Calculated properties

PBE0-D3(BJ) on r2SCAN+rVV10 geometries gives one CO molecule in porous organosilicate glass (SiCOH) with a CH3:Si ratio of 2:3 (Si27C18O45H54 model) (remark: not checked against measurements; the glass is a bond-switching model) a solution energy at the lowest site (from the free gas, negative if bound, median over 5 cells) of -0.25 eV. rev-vdW-DF2 on r2SCAN+rVV10 geometries predicts that one HF molecule in densified SiO2 glass (remark: not checked against measurements; the glass is a bond-switching model) has a solution energy at the lowest site (from the free gas, negative if bound, median over 5 cells) of -0.35 eV.